DFT results

At the DFT (r2SCAN) level, a 2D form of Nb1 Re1 S4 shows a reciprocal of the direction-averaged inverse hole effective mass of 2.067 m_0.
At the DFT (PBE) level, LiC (Immm) (+2% biaxial strain in the (001) plane) (remark: doubtful) shows a reciprocal of the direction-averaged inverse hole effective mass of 1.921 m_0.
At the DFT (PBE) level, rhombohedral BaTiO3 (R3m) (remark: doubtful: the result may have an error that comes from the set-up or the analysis) shows a reciprocal of the direction-averaged inverse hole effective mass of 1.243 m_0.
In the lab, unstrained AlSb (zincblende, F-43m) shows a hole mass of 0.4 m_e (300 K). At the DFT (PBE) level, AlSb (F-43m) (+1% biaxial strain in the (001) plane) shows a reciprocal of the direction-averaged inverse hole effective mass of 0.155 m_0, a strain energy per atom of 1.451 meV atom⁻¹ and a mean in-plane normal stress in the tension-positive convention of 0.760 GPa.
At the GLLB-SC level, MgZn3S2Se2 (P3m1) (at 4 GPa) shows a reciprocal of the direction-averaged inverse hole effective mass of 0.406 m_0.
At the PBEsol+SOC level, As3 Ga4 P1 (Amm2) shows a reciprocal of the direction-averaged inverse hole effective mass of 0.062 m_0.
According to DFT (r2SCAN), TiWO5 (Pmc21) has a reciprocal of the direction-averaged inverse hole effective mass of 3.969 m_0.
At the vdW-DF-cx level, GaAsP2Se6 (R3) shows a reciprocal of the direction-averaged inverse hole effective mass of 0.529 m_0.
At the DFT (PBE) level, Hf3 O8 Zr1 (P-4m2) (remark: doubtful) shows a reciprocal of the direction-averaged inverse hole effective mass of 1.260 m_0.
According to DFT (PBE), cubic NaTaO3 (Pm-3m) (under 8 GPa pressure) (remark: doubtful) has a reciprocal of the direction-averaged inverse hole effective mass of 1.511 m_0.
At the LAK level, Ge1 O8 Ti3 (P2) shows a reciprocal of the direction-averaged inverse hole effective mass of 1.630 m_0.
According to PW91, Cu1 K5 Se3 (P-62m) (remark: doubtful) has a reciprocal of the direction-averaged inverse hole effective mass of 4.547 m_0.